[HSE06 (relaxed in HSE06)] O vacancy with two H inside, in amorphous InGaZnO (cation ratio In:Ga:Zn = 4:2:3), mean over sites (remark: a learned potential made the glass; not checked against measurements; in r2SCAN it would probably ionise first at some sites; a larger cell would probably lower r2SCAN's barrier at most sites): lowest single-hop energy barrier to association of two cation-bound H atoms into H2 at net charge 0 = 1.47 eV
[DD-PBE0] hydrogen–vacancy complex (one H in V_O) in amorphous InGaZnO4 quenched at a rate of 270 K ps⁻¹, mean over sites (remark: a learned potential made the glass; not checked against measurements; in r2SCAN it would probably ionise first at some sites): lowest Eb, metal-bound H → OH, single hop, charge +1 = 1.40 eV, lowest elementary-step migration energy of metal-bound H to another metal, charge +1 = 1.49 eV
[HSE06] H at an interstitial site in amorphous In-Zn oxide (In:Zn = 2:1 at. ratio), mean over sites (remark: a learned potential made the glass; not checked against measurements; in r2SCAN it would probably ionise first at some sites; a larger cell would probably lower r2SCAN's barrier at some sites): lowest elementary-step migration energy of metal-bound H to another metal, charge -1 = 0.98 eV
[HSE06 (relaxed in HSE06)] interstitial H in amorphous In-Ga-Zn oxide (In:Ga:Zn = 2:1:3), mean over sites (remark: a learned potential made the glass; not checked against measurements; only 10 of 28 sites gave a value; in r2SCAN it would probably ionise first at some sites; a larger cell would probably lower r2SCAN's barrier at most sites): lowest Eb, metal-bound H → OH, single hop, charge -1 = 1.03 eV
[HSE06] interstitial H in a non-crystalline In-Ga-Zn mixed oxide (In:Ga:Zn = 5:1:6 by moles of metal), mean over 7 sites with 1 In + 2 Zn around the hydroxyl's O (remark: a learned potential made the glass; not checked against measurements): lowest one-hop O–O proton transfer barrier, q = +1 = 0.78 eV